Computed values

| Formula | Symmetry | Theory | Remark | Total magnetic moment per atom [μ_B/atom] |
|---|---|---|---|---|
| CuCrO2 | R-3m | r2SCAN+D4 | in its own antiferromagnetic order | 0.00 |
| Fe1 La4 Sb2 Se10 | Pbcm | r²SCAN | in its own antiferromagnetic order | 0.00 |
| Na2IrO3 | C2/m | rVV10 | - | 0.17 |
| chalcopyrite AgFeSe2 | - | optB86b-vdW | in its own antiferromagnetic order | 0.00 |
| orthorhombic neodymium orthoferrite | - | BEEF-vdW | in its own antiferromagnetic order; 4f moments left out | 0.00 |
| Ru2VSi | Fm-3m | optB88-vdW | in its own antiferromagnetic order | 0.00 |
| fcc Ca | Fm-3m | B3LYP | - | 0.00 |
| CeIn3 | Pm-3m | LDA | in its own antiferromagnetic order | 0.00 |